First-principles data

Within rVV10, Ge substituting for Si in MgSiTe3 (R3m) (1 in 7) is found to have an electronic DOS in a window of about ±0.4 eV centered on the Fermi energy of 0.573 states/eV per atom. Zr2TaC2N (I4/mmm, No. 139) was studied in r2SCAN, where its length of lattice vector a equals 3.258 Å, its lattice constant c equals 13.73 Å, its density equals 9.146 g cm⁻³, its mean distance to the closest neighbouring atom equals 2.237 Å and its shortest interatomic contact equals 2.193 Å. A sheet of As (Cmce) (5 layers) was studied in LDA, where its work function φ equals 4.5 eV. Experimentally, As (R-3m) has a work function of 4.8 eV. Within LDA, a silicon atom occupying a phosphorus lattice site (Si_P) (site 5 of 5) in Ga7P5As2 (Cm, No. 8) (1 in 15) is found to have a calculated widest band gap in the vicinity of the Fermi level of 0.857 eV and a calculated HOMO-LUMO gap of 0.000 eV. Within HSE06@PBE, CaCdBr4 (P2/m) is found to have a calculated lowest direct band-gap energy E_dir of 4.135 eV. A two-dimensional crystal of BiSbTe3 (P2_1/m, No. 11) (2 layers) was studied in PBE+D3(BJ), where its electron affinity (EA) equals 4.3 eV. A (11-20) slab of CoNiSi4 (R-3m, No. 166) (9.4 Å film) was studied in WC, where its electronic DOS in a window of about ±0.2 eV centered on the Fermi energy equals 0.392 states/eV per atom. A sheet of Ge2SSe (P21/m) (1 layer) was studied in PW91, where its electron affinity (EA) equals 3.4 eV.